Computed values

1. a-HfO2 (6.7 OH/nm²), surface Hf atom (bonded to 7 O, and to F of the adsorbate; 4.4 Å below the adsorbate-free surface's top heavy atom; one of 2 alike) beside reacted XeF2 (split into Xe (with no bond to the surface) and 2 × F (on Hf)), coverage 0.84 per nm²: PBEsol ΔSCF on r2SCAN+rVV10 geometries (remark: its lab check passed, but had no case like this; one small patch, and a learned potential made the glass; other products may be lower; less sure for a transition metal in a compound) Hf 4f7/2 CLS relative to the substrate component 0.04 eV
2. P at the Σ7 (321)[-111] symmetric tilt grain boundary in bcc Mo, most stable interstitial site, one solute atom per 0.93 nm²: r²SCAN (remark: this method missed its lab check) E_seg vs. substitutional solute in bulk Mo (E_seg < 0: segregation favored) -1.58 eV
3. gas-phase dissociation Ni(CO)2(py)⁺ → Ni(CO)(py)⁺ + CO, py: pyridine: ωB97M-V//ωB97X-D3(BJ) (remark: not checked against measurements; far from the other functionals; the double hybrid and the other functionals disagree) dissociation energy D_0 0.80 eV
4. bare, step-free CsCl-type RuAl(111) surface with Ru as the terminating layer, primitive surface cell: r2SCAN + Boltzmann transport (remark: this method missed its lab check on pure metals; a lower electronic state was found but not used) degree of diffuse electron scattering, 1 - p (0 when purely specular) 0.807, thickness-normalized surface resistivity contribution, Δρ·t per surface, thick film 9.39 μΩ cm nm, unrelaxed 1 − p, with p the Fuchs specularity parameter (0 for specular reflection) 0.796, resistivity size-effect coefficient per surface, Δρ × t, thick-film limit, diffuse limit (p = 0) 11.62 μΩ cm nm